B(OMe)3 adsorbed on bare Cu(111), coverage 1.14 per nm², intact by rev-vdW-DF2 (remark: the same calculation in r2SCAN+rVV10 missed its lab check) -> E_ads (negative for stable adsorption) -0.56 eV
wurtzite ZnO (P63mc), interstitial N, charge +1, spin 1, about Cs symmetry by DD-PBE0 on HSE06 geometries -> net spin magnetization summed over all N sites 1.15 electrons, net spin magnetization summed over all O sites 0.71 electrons, net spin magnetization summed over all Zn sites 0.14 electrons